Simulation summary

YbPtIn4 (Cmcm) / DFT-r2SCAN / width of hyperbolic range: 0.00 eV / mean interband ε2 from 800 to 2500 nm: 45
Mg4InGa3 (P4/mmm) / DFT-r2SCAN / width of hyperbolic range: 0.00 eV / mean interband ε2 from 800 to 2500 nm: 18
Sr2Au3In2 (Cmcm) / DFT-r2SCAN / width of hyperbolic range: 0.00 eV / mean interband ε2 from 800 to 2500 nm: 37
BaPdPtSn (R3m) / DFT-r2SCAN / width of hyperbolic range: 0.86 eV / mean interband ε2 from 800 to 2500 nm: 11
Mg5Ag4Al4 (I4/m) / DFT-r2SCAN / width of hyperbolic range: 0.00 eV / mean interband ε2 from 800 to 2500 nm: 68
LaPd4CuSn2 (R-3m) / DFT-r2SCAN / width of hyperbolic range: 0.00 eV / mean interband ε2 from 800 to 2500 nm: 32
NiPt4Cu (P4/mmm) / DFT-r2SCAN / width of hyperbolic range: 0.00 eV / mean interband ε2 from 800 to 2500 nm: 56
BaCa2Ag2 (I4/mmm) / DFT-r2SCAN / width of hyperbolic range: 0.00 eV / mean interband ε2 from 800 to 2500 nm: 36
Ti4NiZn5 (P4/mmm) / DFT-r2SCAN / width of hyperbolic range: 0.00 eV / mean interband ε2 from 800 to 2500 nm: 31
Sr2Rh3PdBi4 (P-4m2) / r2SCAN+rVV10 / width of hyperbolic range: 0.00 eV / mean interband ε2 from 800 to 2500 nm: 33
Fe3Ni (P4/mmm) / DFT-r2SCAN / width of hyperbolic range: 0.00 eV / mean interband ε2 from 800 to 2500 nm: 33
Ba2ScPt4Sn3 (P-4m2) / DFT-r2SCAN / width of hyperbolic range: 0.00 eV / mean interband ε2 from 800 to 2500 nm: 33
ZrAuZn11 (C2/m) / DFT-r2SCAN / width of hyperbolic range: 0.00 eV / mean interband ε2 from 800 to 2500 nm: 44
NiRhTe4 (C2/m) / r2SCAN+rVV10 / width of hyperbolic range: 0.00 eV / mean interband ε2 from 800 to 2500 nm: 35
LaGa2Ge (P4/mmm) / DFT-r2SCAN / width of hyperbolic range: 0.00 eV / mean interband ε2 from 800 to 2500 nm: 48
La2MgAl2 (Cmmm) / DFT-r2SCAN / width of hyperbolic range: 0.00 eV / mean interband ε2 from 800 to 2500 nm: 27
Mg2Pd5As2 (P4/mmm) / DFT-r2SCAN / width of hyperbolic range: 0.00 eV / mean interband ε2 from 800 to 2500 nm: 39
Y2ZnGa (P4/mmm) / DFT-r2SCAN / width of hyperbolic range: 0.00 eV / mean interband ε2 from 800 to 2500 nm: 20
YCu2ZnGa (Imm2) / DFT-r2SCAN / width of hyperbolic range: 0.00 eV / mean interband ε2 from 800 to 2500 nm: 32
Zr3IrS (Cmcm) / DFT-r2SCAN / width of hyperbolic range: 0.00 eV / mean interband ε2 from 800 to 2500 nm: 38
Y3Ag2Au (P-3m1) / DFT-r2SCAN / width of hyperbolic range: 0.00 eV / mean interband ε2 from 800 to 2500 nm: 31
In3Sn3Se8 (R-3m) / r2SCAN+rVV10 / width of hyperbolic range: 0.05 eV / mean interband ε2 from 800 to 2500 nm: 2.6
Ca4Pt2N (I4/mmm) / DFT-r2SCAN / width of hyperbolic range: 0.00 eV / mean interband ε2 from 800 to 2500 nm: 6.3
Ni4Zn3 (R-3) / DFT-r2SCAN / width of hyperbolic range: 0.00 eV / mean interband ε2 from 800 to 2500 nm: 44
ScMgAu4Al2 (R-3m) / DFT-r2SCAN / width of hyperbolic range: 0.00 eV / mean interband ε2 from 800 to 2500 nm: 43
ScMgAg2 (P4/mmm) / DFT-r2SCAN / width of hyperbolic range: 0.00 eV / mean interband ε2 from 800 to 2500 nm: 26
Ni6SnSb (Pmm2) / DFT-r2SCAN / width of hyperbolic range: 0.00 eV / mean interband ε2 from 800 to 2500 nm: 32
SrMg2Ir (Cmcm) / DFT-r2SCAN / width of hyperbolic range: 0.00 eV / mean interband ε2 from 800 to 2500 nm: 27
Mg5Ga4Bi (P4/mmm) / DFT-r2SCAN / width of hyperbolic range: 0.00 eV / mean interband ε2 from 800 to 2500 nm: 49
Ba4CuZn (P4/mmm) / r2SCAN+rVV10 / width of hyperbolic range: 0.00 eV / mean interband ε2 from 800 to 2500 nm: 24
BaAu2Ge2 (I4/mmm) / DFT-r2SCAN / width of hyperbolic range: 0.15 eV / mean interband ε2 from 800 to 2500 nm: 25
Ta2AuZn (P4mm) / DFT-r2SCAN / width of hyperbolic range: 0.00 eV / mean interband ε2 from 800 to 2500 nm: 39